Calculated properties

[r²SCAN] (10-10) WZ aluminium arsenide surface, t_film = 14.0 Å: nearest-neighbor distance averaged over all atoms = 2.424 Å, slab thickness d between the centres of the outermost atoms = 12.02 Å, minimum nearest-neighbour distance = 2.345 Å
[PBEsol] PtPdSi2 (space group Pmn21), (100) surface, 3.6 Å film: nearest-neighbor distance averaged over all atoms = 2.407 Å, slab thickness d between the centres of the outermost atoms = 2.569 Å, minimum nearest-neighbour distance = 2.407 Å
[PBE] (010) Al4P2AsSb surface (space group Cm), t_film = 4.1 Å: nearest-neighbor distance averaged over all atoms = 2.370 Å, slab thickness d between the centres of the outermost atoms = 3.220 Å, minimum nearest-neighbour distance = 2.306 Å
[PBEsol] (11-20) ZnMgS2 surface (space group R3m), t_film = 5.8 Å: nearest-neighbor distance averaged over all atoms = 2.302 Å, slab thickness d between the centres of the outermost atoms = 4.205 Å, minimum nearest-neighbour distance = 2.238 Å
[PBEsol] (010) Pt5PdGe3 surface (space group Amm2), t_film = 5.9 Å: nearest-neighbor distance averaged over all atoms = 2.512 Å, slab thickness d between the centres of the outermost atoms = 4.176 Å, minimum nearest-neighbour distance = 2.506 Å
[PBE+D3(BJ)] Zn2NCl (space group P3m1), 2D form, 4L: nearest-neighbor distance averaged over all atoms = 2.053 Å, thickness excluding van der Waals radii = 22.97 Å, average interlayer spacing = 6.480 Å
[PBEsol] aluminium (Al), (311) face, t_film = 6.1 Å: nearest-neighbor distance averaged over all atoms = 2.797 Å, slab thickness d between the centres of the outermost atoms = 4.781 Å, minimum nearest-neighbour distance = 2.794 Å
[PBE] (11-20) AlScN2 surface (space group R-3m), t_film = 7.6 Å: nearest-neighbor distance averaged over all atoms = 2.046 Å, slab thickness d between the centres of the outermost atoms = 6.302 Å, minimum nearest-neighbour distance = 1.941 Å
[LDA] PbSnSb2 (space group R3m), (11-20) surface, 8.3 Å film: nearest-neighbor distance averaged over all atoms = 2.886 Å, slab thickness d between the centres of the outermost atoms = 8.136 Å, minimum nearest-neighbour distance = 2.814 Å
[PBE] (100) MoWSi4 surface (space group C2/m), t_film = 11.8 Å: nearest-neighbor distance averaged over all atoms = 2.566 Å, slab thickness d between the centres of the outermost atoms = 10.31 Å, minimum nearest-neighbour distance = 2.528 Å
[PBEsol] (100) CsCNO surface (space group Pnma), t_film = 11.7 Å: nearest-neighbor distance averaged over all atoms = 1.670 Å, slab thickness d between the centres of the outermost atoms = 10.86 Å, minimum nearest-neighbour distance = 1.200 Å
[PBE] (001) CdMg2 surface (space group Cmcm), t_film = 10.1 Å: nearest-neighbor distance averaged over all atoms = 3.082 Å, slab thickness d between the centres of the outermost atoms = 8.003 Å, minimum nearest-neighbour distance = 3.045 Å
[PBEsol] germanium antimonide (GeSb) (space group Fm-3m), (001) face, t_film = 5.7 Å: nearest-neighbor distance averaged over all atoms = 2.710 Å, slab thickness d between the centres of the outermost atoms = 3.383 Å, minimum nearest-neighbour distance = 2.710 Å
[PBE] (11-20) Ga4YLi surface (space group P-6m2), t_film = 8.7 Å: nearest-neighbor distance averaged over all atoms = 2.721 Å, slab thickness d between the centres of the outermost atoms = 7.184 Å, minimum nearest-neighbour distance = 2.599 Å
[PBE] (11-20) NbTaC2 surface (space group P-6m2), t_film = 3.7 Å: nearest-neighbor distance averaged over all atoms = 2.063 Å, slab thickness d between the centres of the outermost atoms = 2.904 Å, minimum nearest-neighbour distance = 2.008 Å
[PBEsol] indium metal (In), slab model of the (110) surface, thickness ≈ 10 Å, Li substituted for the outermost In: nearest-neighbor distance averaged over all atoms = 2.788 Å, thickness excluding van der Waals radii = 6.567 Å, nearest-neighbour separation between a substitutional atom and the host film = 2.788 Å
[r²SCAN] tetragonal chalcocite (dicopper sulfide), (001) face, t_film = 13.0 Å: nearest-neighbor distance averaged over all atoms = 2.237 Å, slab thickness d between the centres of the outermost atoms = 11.80 Å, minimum nearest-neighbour distance = 2.114 Å
[PBE] (11-20) InScN2 surface (space group R-3m), t_film = 4.9 Å: nearest-neighbor distance averaged over all atoms = 2.204 Å, slab thickness d between the centres of the outermost atoms = 3.353 Å, minimum nearest-neighbour distance = 2.096 Å
[PBEsol] rock-salt LuS (space group Fm-3m), (110) surface, 7.5 Å film: nearest-neighbor distance averaged over all atoms = 2.612 Å, slab thickness d between the centres of the outermost atoms = 5.792 Å, minimum nearest-neighbour distance = 2.564 Å
[PBEsol] (001) TiHf2N3 surface (space group Immm), t_film = 9.4 Å: nearest-neighbor distance averaged over all atoms = 2.129 Å, slab thickness d between the centres of the outermost atoms = 7.615 Å, minimum nearest-neighbour distance = 2.058 Å
[PBEsol] iron palladium (FePd) (space group R-3m), (11-20) face, t_film = 8.0 Å: nearest-neighbor distance averaged over all atoms = 2.530 Å, slab thickness d between the centres of the outermost atoms = 6.715 Å, minimum nearest-neighbour distance = 2.413 Å
[PBE+D3(BJ)] HfTiSe2Te2 (space group P2/m), sheet, 2 layers: nearest-neighbor distance averaged over all atoms = 2.659 Å, thickness excluding van der Waals radii = 10.12 Å, average interlayer spacing = 6.365 Å
[rev-vdW-DF2] ScGe2SbSe5 (space group P3m1), 2D form, 2L: nearest-neighbor distance averaged over all atoms = 2.760 Å, thickness excluding van der Waals radii = 29.22 Å, average interlayer spacing = 16.09 Å
[PBEsol] AISe (AgInSe2) (space group P4/nmm), (100) face, t_film = 5.9 Å: nearest-neighbor distance averaged over all atoms = 2.666 Å, slab thickness d between the centres of the outermost atoms = 4.076 Å, minimum nearest-neighbour distance = 2.570 Å